{"formula": "InGaZnO₄ in a low-density amorphous state at 5.53 g/cm³", "case": "O atom (bonded to 2 In, 1 Ga and 1 Zn; 2.36 Å from the defect) at an O vacancy (charge 0; the missing O was bonded to 2 In and 1 Ga; nearest metals In at 1.9 Å, In at 2.0 Å, Ga at 2.9 Å, Zn at 3.9 Å and Zn at 4.0 Å)", "xc": "DFT (r2SCAN)", "remark": "such values missed their lab check; a learned potential made the glass; the sign means little, as η is near 1", "quadrupole coupling C_Q of ¹⁷O [MHz]": -2.70, "field-gradient asymmetry η": 0.97}